First-principles data

| Crystal | Symmetry | System | Theory | Remark | Result |
|---|---|---|---|---|---|
| germanium at the Σ5 (001) twist grain boundary in face-centered cubic rhodium | - | one solute atom per 0.72 nm² | GGA-PBEsol | the same calculation in r2SCAN missed its lab check | segregation energy at the preferred site with respect to the substitutional position in bulk Rh (negative = exothermic) -0.58 eV |
| 4H-SiC(0001) surface with 1 ML OH (one per outermost Si atom) | - | ordered monolayer of the aminosilane C15H35NOSi (O-H* + R-SiMe2(NMe2) → O-SiMe2R* + HNMe2, R = 11-hydroxyundecyl), 2.44 molecules per nm², 1 per cell | rev-vdW-DF2 | this kind of calculation missed its lab check; on the hexagonally stacked one of this polytype's two terraces | molecular layer thickness, taken as the vertical distance from the uncoated surface's top atom to the layer's top atom, H not counted 9.5 Å |
| TaSi2 | P6222 | Pd migration by the vacancy mechanism, on Ta's site, paired with a vacancy of Ta, rich limits set by the pure elements or spontaneous vacancies, ignoring other compounds | r²SCAN | this method missed its lab check; an upper bound; diffusion in real samples may be far faster | diffusion activation energy at the equilibrium vacancy concentration under Ta-rich conditions 8.66 eV; diffusion activation energy at the equilibrium vacancy concentration under Si-rich conditions 7.28 eV |
| rutile TiO2 | - | Os(Ti), net spin 1 μB at charge +3 and 2 μB at charge +2 | HISS | depends on the cell's size; the host also self-traps holes; such barriers missed their lab check, and real ones can be far lower | height of the crossing point above the initial-state minimum in the configuration coordinate diagram, hole capture at q = +2 0.05 eV; Marcus barrier height for hole trapping at the defect with charge +2 0.05 eV |
| pre-reaction complex of the gas-phase ligand exchange ScHBr2 + BH3 → ScH2Br + BH2Br | - | singlet | ωB97X-D3(BJ) | - | d(B–Br) for the bond formed by the reaction 4.04 Å; Mayer bond order of the B–Br bond formed in the reaction 0.00 |
| amorphous In-Zn-O with In:Zn = 1:5 | - | O atom (bonded to 4 Zn; 3.58 Å from the defect) at an O vacancy holding one H (charge -1; as H on metal; the missing O was bonded to 4 Zn; nearest metals Zn at 1.7 Å, Zn at 1.8 Å, Zn at 1.9 Å, Zn at 2.1 Å and Zn at 3.2 Å) | r²SCAN | not checked against measurements; a learned potential made the glass; it may ionize in a larger cell; metals trap two of the electrons, and in HSE06 such forms are almost never as stable as charge +1; without the cell's charged background, about 0.2 eV higher per unit of positive charge; with the core hole its sign may differ | initial-state O 1s binding energy relative to the average for oxygen in the defect-free film -0.15 eV; O 1s binding energy shift in the initial-state approximation, relative to the same atom without the defect -0.15 eV |
| amorphous Ga-Zn-O with Ga:Zn = 1:2 | - | 13 non-hydroxyl O atoms (those within 4 Å of the defect) at interstitial H (charge +1; as a hydroxyl; nearest metals Ga at 2.4 Å, Zn at 2.4 Å, Zn at 2.5 Å, Zn at 2.9 Å and Zn at 3.0 Å) | r²SCAN | not checked against measurements; a learned potential made the glass; includes a lasting rearrangement of the glass; without the cell's charged background, about 0.2 eV higher per unit of positive charge | mean initial-state ΔEB(O 1s) relative to the same atoms with no defect 0.14 eV |
| c-In2O3 | - | As(O), net spin 1 μB at charge +2 and 0 μB at charge +1 | HISS | it has rearranged away from the named sites; one charge is never the lowest (negative U); such values missed their lab check | vertical transition energy for radiative electron capture, initial charge state +2 0.66 eV; E_abs for electron photoemission to the conduction band from q = +1 (vertical) 2.44 eV |
| initially bare InP(110), after adsorbing 4.1 N per nm² | - | 1.47 nm² cell | r2SCAN+rVV10 | a rebuilt layer, which a real surface needn't reach; this method missed its lab check on level shifts | Ev of the slab's upper half relative to E_vac -5.07 eV; lowest empty level of the top half of the slab, measured from vacuum -3.89 eV |
| Cl/NH-terminated β-Si3N4(0001) (6.0 Cl/nm², 6.0 NH/nm²) | - | etch step (*N)2(*NH)SiCl + HF(g) + HF(g) → (*N)2SiClF + *NH2 + HF(g) (HF breaking the Si-N back bond (to *NH), with a second HF as the proton's relay), 1.50 nm² cell | HSE06-D3(BJ)//r2SCAN+rVV10 with a ωB97M-V cluster correction | r2SCAN+rVV10 missed its lab check on barriers; a higher saddle may lie on the way; the path runs on past a lower adduct | barrier height ΔE‡ above the adsorbed pre-reaction complex 1.77 eV; TS energy relative to isolated reactants 1.29 eV; ΔE‡_rev (from an intermediate) 0.97 eV; overall energy barrier (largest increase from any state to a subsequent one, including desorption) 1.92 eV |
| exchange reaction ScBr3(g) + Ga(CH3)3(g) → Sc(CH3)Br2(g) + Ga(CH3)2Br(g) | - | - | collision-limit rate theory on PW6B95-D3(BJ)//ωB97X-D3(BJ) | not checked against measurements; no saddle was found, and the real rate may be far lower | log10 of the upper-bound bimolecular rate constant in cm³/(molecule·s) at 100 °C (high-pressure limit) -16.2; log10 of the upper-bound bimolecular rate constant in cm³/(molecule·s) at 200 °C (high-pressure limit) -14.5; log10 of the upper-bound bimolecular rate constant in cm³/(molecule·s) at 300 °C (high-pressure limit) -13.3; log10 of the upper-bound bimolecular rate constant in cm³/(molecule·s) at 400 °C (high-pressure limit) -12.5 |
| β-Ga2O3 | C2/m | Ge on Ga's site next to N on O's site, charge +1, spin 1/2, on the Ga site with 4 O at a mean 1.84 Å and the O site with 3 Ga at a mean 1.87 Å, about C1 symmetry, nucleus: O with 3 Ga at 1.85 to 1.95 Å, 2.66 Å from the atom with the most spin | HSE | - | p-projected spin magnetization within the atom's PAW sphere 0.055 electrons |
| outward diffusive transport of oxygen at the stepped (10-15)-oriented Ru surface | - | the most weakly bound atom of an adsorbed layer of 14.8 O atoms/nm² (15 per cell), with the others left on the surface, from its most stable site up to 2.15 Å deep to that on the surface | r2SCAN+rVV10 + harmonic transition-state theory on rescaled rev-vdW-DF2 geometries and vibrations | not checked against measurements; the highest saddle may be that of a move along the surface | rate constant at 200 °C expressed as log₁₀(k/s⁻¹) 5.4; rate constant at 300 °C expressed as log₁₀(k/s⁻¹) 6.7; rate constant at 400 °C expressed as log₁₀(k/s⁻¹) 7.7 |
| free-standing (111)-cut slab of CaF₂-type CeO2 (Fm-3m) containing 6 cation planes | - | 1×2 cell, bare, doped with 2 La for Ce and 1 O vacancy per 102 Å² cell, dopants in the second cation layer | LDA on r2SCAN+rVV10 geometries | not checked against measurements | solution energy (taking up hexagonal La2O3 and giving off fluorite CeO2) 0.017 eV per La; change in E_vac(dopant side) − E_vac(far side) due to doping -0.38 eV |
| H_i defect in amorphous In-Sn oxide, cation ratio In:Sn = 9:1 | - | charge -1, as a hydroxyl whose O is bonded to In at 2.14 Å, In at 2.21 Å, with the next O 1.96 Å from H | r²SCAN | a learned potential made the glass; this method's wavenumbers just missed their lab check | O-H stretching mode frequency (harmonic) 3587 1/cm; O–H distance 0.972 Å; net Bader charge of H 0.60 e |
| NbB2 | P6/mmm, #191 | Ge(Nb) | RPBE on r2SCAN geometries | not checked against measurements | solution energy of Ge relative to bulk Ge and bulk Nb 4.94 eV |